Computed values

rev-vdW-DF2//r2SCAN+rVV10 gives (cyclopentadienyl)tris(dimethylamido)hafnium adsorbed on a full inhibitor layer of benzaldehyde (bound by benzaldehyde → C7H5O* + ½ H2; 2.0 per nm²) on bare W(110) (1.48 nm² cell) (remark: not checked against measurements) a molecular adsorption energy (negative if bound) of -0.80 eV.
r2SCAN+rVV10 predicts that bis(ethylbenzene)molybdenum adsorbed on a full inhibitor layer of butanethiol (bound by BuSH → C4H9S* + ½ H2; 5.6 per nm²), less one molecule per cell, on clean TiN(100) surface (in-plane cell area 1.78 nm²) (remark: not checked against measurements; a structure isn't fully relaxed; its electronic state is in doubt; the reference layer relaxed to a lower form) has a molecular adsorption energy (negative if bound) of -0.72 eV.
optB88-vdW//r2SCAN+rVV10 gives tricarbonyl(trimethylenemethane)ruthenium adsorbed on a full inhibitor layer of CF3COOH (bound by CF3COOH + NH2* → C2O2F3* + NH3; 3.4 per nm²) on amorphous Si3N4 with 4.3 NH2 and 4.3 NH per nm² (1.16 nm² cell) (remark: not checked against measurements; one patch of a glass that a learned potential made; the slab has a lower form) a molecular adsorption energy (negative if bound) of -0.74 eV.
rev-vdW-DF2//r2SCAN+rVV10 gives 1-hexyne adsorbed on bare Ru(0001) (1.01 nm² cell) (remark: this method missed its lab check on desorption) a molecular adsorption energy (negative if bound) of -3.35 eV.
ωB97M-V//r2SCAN+rVV10 gives (cyclopentadienyl)tris(dimethylamido)hafnium adsorbed on a full inhibitor layer of HCOOH (bound by HCOOH + OH* → CHO2* + H2O; 4.1 per nm²) on a-SiO₂ with an OH site density of 4.1 sites/nm² (in-plane cell area 1.45 nm²) (remark: not checked against measurements; one patch of a glass that a learned potential made; the slab has a lower form) a molecular adsorption energy (negative if bound) of -0.72 eV.
ωB97M-V//r2SCAN+rVV10 predicts that Mo(CO)6 adsorbed on a full inhibitor layer of 1-octanethiol (bound by OctSH + OH* → C8H17S* + H2O; 4.5 per nm²), less one molecule per cell, on amorphous Al2O3 with 7.2 OH per nm² (1.11 nm² cell) (remark: not checked against measurements; one patch of a glass that a learned potential made; the slab has a lower form) has a molecular adsorption energy (negative if bound) of -0.48 eV.
rev-vdW-DF2//r2SCAN+rVV10 predicts that tetrakis(dimethylamido)hafnium adsorbed on a full inhibitor layer of acetic acid (bound by AcOH → C2H3O2* + ½ H2; 6.7 per nm²) on clean copper (111) surface (in-plane cell area 1.48 nm²) (remark: not checked against measurements) has a molecular adsorption energy (negative if bound) of -0.46 eV.
rev-vdW-DF2//r2SCAN+rVV10 gives tricarbonyl(trimethylenemethane)ruthenium adsorbed on a full inhibitor layer of bis(dimethylamino)dimethylsilane (bound by SiMe2(NMe2)2 → SiC6H17N2* + ½ H2; 2.0 per nm²), less one molecule per cell, on clean molybdenum (110) surface (in-plane cell area 1.54 nm²) (remark: not checked against measurements; the adsorbed molecule has taken so much charge that it has all but reacted; the inhibitors move aside, over an unknown barrier) a molecular adsorption energy (negative if bound) of -4.83 eV.
optB88-vdW//r2SCAN+rVV10 gives HfCl4 adsorbed on a full inhibitor layer of butanethiol (bound by BuSH + OH* → C4H9S* + H2O; 3.3 per nm²), less one molecule per cell, on a-HfO₂ with an OH site density of 6.7 sites/nm² (in-plane cell area 1.19 nm²) (remark: not checked against measurements; one patch of a glass that a learned potential made) a molecular adsorption energy (negative if bound) of -1.71 eV.
optB88-vdW//r2SCAN+rVV10 gives (1-ethyl-1,4-cyclohexadiene)(ethylbenzene)ruthenium adsorbed on hydroxylated (1̄11) surface of monoclinic ZrO₂, with 4.5 bridging OH groups per nm² (in-plane cell area 1.33 nm²) (remark: not checked against measurements) a molecular adsorption energy (negative if bound) of -1.19 eV.